| formula | space group | case | theory | remark | result |
|---|---|---|---|---|---|
| a-Al₂O₃/a-SiO₂ interface with a nearby oxygen vacancy | - | 5.4 Å into the amorphous Al2O3 from interface 2, at a site bonded to 2 Al, Fermi level at the VBM of amorphous Al2O3, against O2 molecules | HSE06 hybrid DFT | one site in one model; a nearby site is lower; a lower state of another sort isn't counted; includes a wider rearrangement of the stack; not converged with the cell's size; a lower structure may be missing; not checked against measurements | defect formation energy in charge state +2 -2.85 eV |
| SiOCH(CH2N(CH3)2)(CH3) adsorbed on Ni/Si-terminated NiSi(010) (axes b < a < c) | - | - | RPBE//rev-vdW-DF2 | the same calculation in rev-vdW-DF2 missed its lab check | E_f vs. CH₄(g), NH₃(g), H₂O(g), SiH₄(g) and H₂(g) 4.83 eV |
| AlBrI3 adsorbed on Al/Sc-terminated Al3Sc(111) | - | - | RPBE//rev-vdW-DF2 | the same calculation in rev-vdW-DF2 missed its lab check; some starts fell apart, so it may be short-lived | formation energy relative to Al(s), HBr(g), HI(g) and H₂(g) -4.71 eV |
| CH3O adsorbed on Ir(111) | - | - | rev-vdW-DF2 | this method missed its lab check | E_f [CH₄(g)/H₂O(g)/H₂(g) reference] 1.13 eV |
| Rh | Fm-3m | interstitial Rh, in an open site, not as a dumbbell, lowest such form found | RPBE | not checked against measurements | defect formation energy 5.55 eV |
| amorphous indium gallium oxide (1:5 In:Ga) with one O replaced by F | - | at an O site originally bonded to Ga at 1.87 Å, Ga at 1.94 Å, In at 2.16 Å, Fermi level at the conduction band minimum, against ½F2 and ½O2 | r2SCAN meta-GGA | a learned potential made the glass; not checked against measurements; one site in one model | formation energy in charge state +1 -0.24 eV; formation energy in charge state -1 -0.06 eV |
| one excess H2O in molecular or dissociated (2 OH) form in a-InGaZnO (In/Ga/Zn = 3/2/1) | - | mean over sites beside voids, Fermi level at the conduction band minimum, against water vapour | DD-PBE0 | a learned potential made the glass; not checked against measurements, and a related check on crystals missed; without dispersion | formation energy (charge 0, as two hydroxyls) -0.87 eV; formation energy (charge 0, as a whole molecule) -0.29 eV |
| F interstitial defect in a low-density amorphous InGaZnO₄ network (5.53 g cm⁻³) | - | at a site where it rests at charge -1 as a fluoride ion, with F bonded to Zn at 2.13 Å, In at 2.16 Å, In at 2.38 Å, Fermi level at the conduction band minimum, against ½F2 | HSE06 (relaxed in HSE06) | a learned potential made the glass; not checked against measurements; one site in one model | formation energy in charge state -1 -3.23 eV |
| adsorbed NC(O)O on Cu(111) | - | - | optB88-vdW//rev-vdW-DF2 | the same calculation in rev-vdW-DF2 missed its lab check | formation energy ΔEf with respect to gaseous NH₃, CH₄, H₂O and H₂ 3.53 eV |
| titanium disilicide (TiSi₂) | #70 | neutral Va_{Ti} | r2SCAN meta-GGA | not checked against measurements | E_f (bulk Ti reference) 4.16 eV |
| interstitial H near the interface of amorphous HfO2 on amorphous InGa3Zn2O8 | - | 0.2 Å into the amorphous InGa3Zn2O8 from interface 1, bonded to 1 O at charge +1, bonded to 1 Hf + 1 Zn at charge -1, Fermi level at the VBM of amorphous InGa3Zn2O8, against H2 molecules | HSE06 hybrid DFT | one site in one model; not checked against measurements | defect formation energy in charge state +1 -3.65 eV; defect formation energy in charge state 0 2.30 eV; defect formation energy in charge state -1 4.50 eV |
| CNH₂ adsorbed on the Si-terminated (10-11) surface of hexagonal MoSi₂ | - | - | RPBE//rev-vdW-DF2 | the same calculation in rev-vdW-DF2 missed its lab check | E_f [CH₄(g)/NH₃(g)/H₂(g) reference] 2.01 eV |
| F interstitial in amorphous In-Ga-O (In:Ga = 1:2) | - | at a site where it rests at charge -1 as a fluoride ion, with F bonded to Ga at 2.00 Å, In at 2.17 Å, Fermi level at the conduction band minimum, against ½F2 | HISS | a learned potential made the glass; not checked against measurements; one site in one model | formation energy in charge state -1 -3.53 eV |
| interstitial O₂ in amorphous In-Zn-O (In:Zn = 1:5) | - | at a site beside a void where it rests at charge 0 as a triplet O2 molecule, with O bonded to Zn at 2.27 Å, and O bonded to Zn at 2.34 Å, Zn at 2.50 Å, Fermi level at the conduction band minimum, against O2 gas | DD-PBE0 | a learned potential made the glass; not checked against measurements, and a related check on crystals missed; without dispersion; one site in one model | formation energy in charge state 0 1.62 eV; formation energy in charge state -1 0.02 eV; formation energy in charge state -2 -0.54 eV |
| AlF₂ on the γ-TiAl(110) surface terminated by Al | - | - | r2SCAN+rVV10//rev-vdW-DF2 | the same calculation in rev-vdW-DF2 missed its lab check; the slab's lower magnetic state isn't used | formation energy E_f with respect to solid aluminum and gaseous HF and H₂ -4.17 eV |
| adsorbed CCHCHCC on Ru(10-15) | - | - | RPBE//rev-vdW-DF2 | the same calculation in rev-vdW-DF2 missed its lab check | reaction energy of formation from gaseous CH₄ and gaseous H₂ 6.09 eV |
| CH3N(CH)CH3 adsorbed on Ni-terminated δ-Ni2Si(100) (axes b < a < c) | - | - | rev-vdW-DF2 | this method missed its lab check | E_f [CH₄(g)/NH₃(g)/H₂(g) reference] 2.63 eV |
| adsorbed cyclo-CH(SiI)CHCHCHCH on the Si-terminated (210) surface of TiSi (indexed with b < c < a) | - | - | optB88-vdW//rev-vdW-DF2 | the same calculation in rev-vdW-DF2 missed its lab check | formation energy ΔEf with respect to gaseous HI, SiH₄, CH₄ and H₂ 3.46 eV |
| atomic H adsorbed on Si-terminated HfSi(210) (axes b < c < a) | - | - | r2SCAN+rVV10//rev-vdW-DF2 | the same calculation in rev-vdW-DF2 missed its lab check | ΔEf (vs. H₂(g)) -0.27 eV |
| amorphous indium zinc oxide (1:2 In:Zn) with one O replaced by F | - | at an O site originally bonded to Zn at 2.02 Å, In at 2.09 Å, In at 2.13 Å, Zn at 2.22 Å, Fermi level at the conduction band minimum, against ½F2 and ½O2 | HISS | a learned potential made the glass; not checked against measurements; one site in one model; may include the glass's own relaxation; the ion has left its site, so it's more like an interstitial near a neutral vacancy | formation energy in charge state -1 -0.57 eV |
| SiH2Br adsorbed on Mo(110) | - | - | optB88-vdW//rev-vdW-DF2 | the same calculation in rev-vdW-DF2 missed its lab check; some starts fell apart, so it may be short-lived | E_f [SiH₄(g)/HBr(g)/H₂(g) reference] -2.88 eV |
| single F-for-O substitution in an amorphous oxide with cation composition In:Ga:Zn = 1:1:2 | - | at an O site originally bonded to Zn at 1.94 Å, Zn at 2.00 Å, In at 2.12 Å, Ga at 2.14 Å, Fermi level at the conduction band minimum, against ½F2 and ½O2 | r2SCAN meta-GGA | a learned potential made the glass; not checked against measurements; one site in one model; includes a lasting rearrangement of the glass | formation energy in charge state +1 -0.75 eV |
| CH₃N on Al-terminated θ-CuAl₂(001) | - | - | optB88-vdW//rev-vdW-DF2 | the same calculation in rev-vdW-DF2 missed its lab check | E_f [CH₄(g)/NH₃(g)/H₂(g) reference] -0.51 eV |
| Al(CH3)3F adsorbed on Al-terminated RuAl(100) precovered with 16.7 F per nm² | - | 1.07 nm² cell | r2SCAN+rVV10//rev-vdW-DF2 | the same calculation in rev-vdW-DF2 missed its lab check on clean surfaces; the surface itself rearranges; an adsorbed state may be short-lived; the search may have missed a lower arrangement of the layer | formation energy relative to Al(s), CH₄(g), HF(g) and H₂(g) 0.76 eV |